cubic perovskite CaNiH$_3$
functional: r2SCAN meta-GGA
photon-energy span of the optically clear window above the lowest-lying plasmon mode: 0.10 eV
width of the photon-energy range with indefinite permittivity: 0.00 eV
CIELAB chroma: 19
perceptual lightness L*: 45
red–green coordinate a*: 12
b* (yellowness/blueness): -15